Simulation summary

## clean (100) surface of MgO, surface Mg atom (bonded to 3 O, and to F of the adsorbate; 0.6 Å above the adsorbate-free surface's top heavy atom) beside reacted XeF2 (split into Xe (with no bond to the surface) and 2 × F (on Mg)), coverage 0.71 per nm²
PBEsol ΔSCF on r2SCAN+rVV10 geometries results
remark: its lab check passed, but had no case like this; other products may be lower
Mg 2p3/2 BE shift from the substrate signal: 1.21 eV